DFT results

Task: estimate the r2SCAN meta-GGA result for Pd at the Cu(111)/TaN(0001) coincidence interface with Ta-terminated WC-type TaN (one impurity atom per 0.66 nm², near-coincidence match of 4:3 surface cells, in-plane rotation 30°, misfit accommodated by straining TaN -0.6% and -0.6%) (remark: not checked against measurements; an idealized interface, with no sites tried inside the TaN).
Answer: impurity segregation energy from substitutional solution in bulk copper, energetically most favourable site (negative if bound) -0.18 eV

Task: estimate the r2SCAN meta-GGA result for Co migration by the interstitial mechanism in WN (space group Pm-3m) (remark: not checked against measurements; a lower path may be missing).
Answer: 3D migration barrier 5.86 eV and E_sol of Co at the highest saddle point (μ_Co = E_bulk) 6.64 eV

Task: estimate the r2SCAN+rVV10//rev-vdW-DF2 result for the cyclo[CCCHCHCH](a) → CCHCHCHC(a) step on an Al3Sc(111) slab with mixed Al–Sc termination (remark: the same calculation in rev-vdW-DF2 missed its lab check).
Answer: E_TS − E_IS, with the adsorbed reactant as initial state 1.21 eV

Q: What does HISS give for oxygen vacancy near the a-Al2O3/a-SiO2 interface (depth 0.5 Å from interface 2 into amorphous Al2O3, site bonded to 3 Al, E_F at VBM(a-Al2O3), relative to gas-phase O2 molecules) (remark: one site in one model; not checked against measurements)?
A: The formation energy (q = 0) is 6.26 eV.

Q: What does RPBE ΔSCF on r2SCAN+rVV10 geometries give for an F atom (bonded to Mo, and to Al of the surface; F-Mo 2.08 Å, F-surface Al 1.82 Å; one of 2 alike) of intact adsorbed MoF6 on bare NiAl(110) (coverage 1.08 per nm²) (remark: its lab check passed, but had no case like this; partly dissociated, with a bond stretched by over 18%)?
A: The F 1s binding energy (referenced to the Fermi level, calibrated to one measured line) is 684.85 eV.

Task: estimate the harmonic transition-state theory on r2SCAN+rVV10//rev-vdW-DF2 result for the elementary step Ti(CH3)Cl3* + AlI2* → Ti(CH3)Cl2* + AlClI2* on the Al-terminated (110) surface of γ-TiAl (remark: the same calculation in rev-vdW-DF2 missed its lab check on barriers; the energy of spin polarization is rev-vdW-DF2's; the slab's lower magnetic state isn't used).
Answer: log10 of the forward rate constant in s⁻¹ at 200 °C, per site at unit coverages 7.7, log10 of the forward rate constant in s⁻¹ at 300 °C, per site at unit coverages 8.7, log10 of the forward rate constant in s⁻¹ at 400 °C, per site at unit coverages 9.3 and log10(k_rev/s⁻¹) at 300 °C, per site at unit coverages 12.0

Q: What does DD-PBE0 on HSE06 geometries give for Si on Zn's site next to a vacancy of Zn in wurtzite ZnO (space group P63mc) (charge +1, spin 1/2, about C1 symmetry, nucleus: Si with 4 O at 1.62 to 1.67 Å, part of the defect, 5.28 Å from the atom with the most spin)?
A: The local spin population from Voronoi analysis is 0.000 electrons.

Q: What does ωB97M-V//ωB97X-D3(BJ) give for the gas-phase electron-impact dissociative ionization e + SiH3Cl → SiH3⁺ + Cl + 2e (remark: not checked against measurements)?
A: The thermodynamic threshold (T = 0 K) is 12.67 eV.

Task: estimate the scalar-relativistic r2SCAN result for an isolated pair of neutral Ti and Se atoms (lowest electronic state found, positive if the Se end is positive).
Answer: dipole moment function μ(R) at R = 2 Å -4.58 D

Task: estimate the r2SCAN+rVV10 on rescaled rev-vdW-DF2 geometries result for a single Mo-for-Co substitution 0.7 Å under the terminating Si plane of CoSi2(111) (remark: the same calculation in rev-vdW-DF2 missed its lab check on pure metals; the thin clean slab is slightly more stable with its upper planes slid; reference state: a whole plane shifted sideways, so it may depend on the slab's size).
Answer: energy of the impurity at this site relative to the same kind of site 3.8 Å deep (negative means more stable here) -0.76 eV

Task: estimate the DFT-LDA result for polar orthorhombic (Pca21) HfO2 ((001)-oriented film under +1% epitaxial (biaxial) strain, coherent switching by the shift-across (SA) path through Pbcm) (remark: not checked against measurements).
Answer: polarisation switching barrier 163.5 meV per formula unit and c-axis spontaneous polarization, half the polarization change on switching 67.9 μC cm⁻²

Q: What does r2SCAN meta-GGA give for a Ga atom (neighbours O at 1.83, 1.83, 1.87 and 1.88 Å; nearest metal Zn at 3.00 Å; 3.16 Å from the defect) at an O vacancy holding two H (charge +1; as two H on metals; the missing O was bonded to 1 In, 1 Ga and 2 Zn; nearest metals Ga at 1.7 Å, Zn at 1.9 Å, Zn at 2.3 Å, In at 2.8 Å and Zn at 3.5 Å) in amorphous 1:3:2 indium-gallium-zinc oxide (remark: a learned potential made the glass; this method's Ga and In couplings were 30 to 70% too small in two measured radicals; the isotropic part lacks core polarization; this form is never the stable one in HSE06)?
A: The isotropic component of the ⁶⁹Ga hyperfine coupling tensor is -23.9 MHz, the ⁶⁹Ga principal HFCC (smallest in magnitude) is -20.7 MHz, the principal ⁶⁹Ga hyperfine coupling constant of intermediate magnitude is -25.5 MHz and the ⁶⁹Ga hyperfine coupling A_zz (largest-magnitude principal value) is -25.7 MHz.

Task: estimate the LAK + defect scattering theory result for a substitutional Hf dopant (HfW) in tungsten (W) (space group Im-3m, No. 229) (remark: spin-orbit coupling would change it).
Answer: Δρ_0/c in the dilute limit 2.69 μΩ cm per at.%

Task: estimate the PBE0-D3(BJ)//ωB97X-D3(BJ) result for Os–OH bond cleavage in gas-phase Os(OH) (remark: not checked against measurements; includes a large, rough spin-orbit shift).
Answer: D_0 3.71 eV

Task: estimate the scalar-relativistic PBE0 result for a neutral H atom interacting with a neutral S atom in vacuum (pair energy minus the sum of the isolated-atom energies, lowest state found) (remark: not checked against measurements).
Answer: interatomic potential energy U(r) at r = 0.25 Å 269.5 eV, interatomic potential energy U(r) at r = 0.3 Å 191.3 eV, interatomic potential energy U(r) at r = 0.35 Å 141.2 eV, interatomic potential energy U(r) at r = 0.4 Å 106.2 eV, interatomic potential energy U(r) at r = 0.45 Å 80.27 eV and interatomic potential energy U(r) at r = 0.5 Å 60.52 eV

Q: What does r2SCAN+rVV10 give for HBr adsorbed on bare Ir(111) (coverage 0.98 per nm², intact) (remark: at best metastable, as a reacted form is lower in r2SCAN+rVV10)?
A: The adsorbate charge state from Bader charge analysis (net charge, electron gain negative) is 0.14 e and the Φ(with adsorbate) − Φ(without adsorbate) is -0.69 eV.